Simulation summary

Within HSE06, K2BiBS4 (space group P21/m) is found to have a theoretical electronic band gap of 2.63 eV. K2Ba(O2)2 (space group Ibam) was studied in DD-r²SCANH with spin-orbit coupling, where its theoretical electronic band gap equals 6.88 eV. Lu2Se3 (space group Fddd) was studied in HSE06, where its theoretical electronic band gap equals 1.97 eV. Within DD-r²SCANH with spin-orbit coupling, barium fluosilicate (space group R-3m) is found to have a theoretical electronic band gap of 13.82 eV. CsMg2Zn2P3 (space group P-4m2) was studied in HSE06, where its theoretical electronic band gap equals 1.83 eV. Within r²SCAN+rVV10, tantalum oxide trifluoride (space group I4/m) is found to have a theoretical electronic band gap of 4.71 eV. TmAgSe2 (space group P212121) was studied in HSE06 (remark: 4f levels left out), where its theoretical electronic band gap equals 2.02 eV. Within HSE06, Na2ZnF4 (space group Fd-3m) is found to have a theoretical electronic band gap of 7.23 eV. Within HSE06, RaCa2Bi2 (space group Cmc21) is found to have a theoretical electronic band gap of 1.00 eV. Within r2SCAN, MnCo4B2P (space group I4/mcm) is found to have a theoretical electronic band gap of 0.00 eV. Within G0W0 with spin-orbit coupling, La4O5Se2 (space group C2/m) is found to have a theoretical electronic band gap of 2.20 eV. KH2SCl (space group Pmma) was studied in HSE06, where its theoretical electronic band gap equals 5.66 eV. Within r2SCAN, Cu4S3 (space group R-3m) is found to have a theoretical electronic band gap of 0.00 eV. Pb6Te5I2 (space group P-1) was studied in HSE06, where its theoretical electronic band gap equals 1.48 eV. YAuS2 (space group R-3m) was studied in HSE06, where its theoretical electronic band gap equals 2.26 eV. Within HSE06, Si16Sb8As30Te9 (space group P-3) is found to have a theoretical electronic band gap of 0.45 eV.